Compound & Symmetry & Theory & Electronic part of the relative permittivity at the r²SCAN level \\
\hline
NaAlGeTe$_4$ & I-4 & r2SCAN & 7.03 \\
InAl2Sb3 & Cmc21 & r2SCAN & 10.98 \\
TlAgF$_2$ & R-3m & r2SCAN & 4.37 \\
TlCu12In6Al5S24 & C2 & r2SCAN & 7.50 \\
AlAsO$_4$ (aluminum arsenate) & P3$_1$21 & r2SCAN & 2.56 \\
Si$_{12}$B$_{13}$O$_{24}$N$_{13}$ & P-6 & r2SCAN & 2.61 \\
(CO$_2$)(TeF$_6$)$_2$ & C2/m & r2SCAN & 1.99 \\
RbAlTi3O8 & Cm & r2SCAN & 4.77 \\
KCuHfSe$_3$ & P2$_1$/m & r2SCAN & 6.64 \\
Al2WO6 & Pnma & r2SCAN & 4.29 \\
BeGa2O4 & Pnma & r2SCAN & 3.63 \\
Cs$_3$CuU$_4$V$_4$O$_{24}$ & P1 & r2SCAN & 4.10 \\
LiCa3AlAs2Se2 & P2/m & r2SCAN & 6.50 \\
Mg$_3$RuI$_8$ & P6$_3$mc & r2SCAN & 4.90 \\
Mg3Se2S & P-3m1 & r2SCAN & 5.47 \\
LuBeAlO$_4$ & Pnma & r2SCAN & 3.34 \\
MgAl$_2$C$_2$ & P6$_3$mc & r2SCAN & 7.31 \\
Na$_3$La(O$_2$)$_3$ & P1 & r2SCAN & 3.01 \\
trirutile Al$_2$TeO$_6$ & - & r2SCAN & 3.54 \\
BiAsO$_4$ (bismuth arsenate) & I4$_1$/a & r2SCAN & 4.95 \\
Sr$_2$CaAl$_2$N$_4$ & C2/c & r2SCAN & 5.14 \\
CdZnBeSe3 & C2221 & r2SCAN & 6.22 \\
CuC2N3 & Cmcm & r2SCAN & 4.40 \\
CaMgAlPN$_4$ & I-4 & r2SCAN & 4.45 \\
β-barium orthotitanate & - & r2SCAN & 3.64 \\
RaHfS$_3$ & I4/mcm & r2SCAN & 7.77 \\
LiB$_6$C & Amm2 & r2SCAN & 7.11 \\
CuBe3AlO5 & R-3m & r2SCAN & 4.19 \\
α′-tetraphosphorus triselenide & - & r2SCAN & 5.30 \\
BeThN$_2$ & Pnma & r2SCAN & 7.47 \\
YHf$_5$Zr$_{10}$O$_{29}$F & P1 & r2SCAN & 5.47 \\
GeS2 & I-42d & r2SCAN & 5.20 \\